Calculated properties

| compound | symmetry | system | functional | DOS near EF (about ±0.4 eV) [states/eV per atom] |
|---|---|---|---|---|
| TiWMn4 | F-43m | Mg substituting for Ti, 1 in 4 | DFT (r2SCAN) | 1.268 |
| Ir4SeO7 | P1 | far pair | HSE12s | 0.394 |
| Li₃Co₂Ti₂Hf | Ama2 | - | DFT (LDA) | 0.802 |
| C15 Laves phase V₂Ta | - | niobium incorporated on the vanadium sublattice (Nb_{V}), 1 of 16 replaced | MS-PBEl | 1.207 |